Simulation summary

Formula; Symmetry; System; Functional; Result
RuO2; P42/mnm; -0.5% uniaxial strain along [001]; DFT-PBEsol; "ρλ along the c-axis 10.98 10⁻¹⁶ Ω m²; elastic strain energy 0.338 meV/atom; uniaxial stress (+ tensile, − compressive) -2.029 GPa"
B2 RuZr; -; -1.5% biaxial strain in the (001) plane; DFT-r2SCAN; "ρλ along the c-axis 17.63 10⁻¹⁶ Ω m²; elastic strain energy 9.179 meV/atom; mean in-plane normal stress in the tension-positive convention -5.867 GPa"
hexagonal WC; P-6m2; -; revPBE; ρλ along the c-axis 30.57 10⁻¹⁶ Ω m²
rhombohedral calcium digermanide; R-3m; on the lattice of CaSi2; DFT-PBEsol; ρλ along the c-axis 33.00 10⁻¹⁶ Ω m²
trigonal In₃Ag₂; P-3m1; -; DFT-PBEsol; ρλ along the c-axis 9.552 10⁻¹⁶ Ω m²
hexagonal beryllium; P6₃/mmc; +1.2% uniaxial strain along [0001]; optB88-vdW; "ρλ along the c-axis 26.39 10⁻¹⁶ Ω m²; elastic strain energy 1.276 meV/atom; uniaxial stress (+ tensile, − compressive) 4.426 GPa"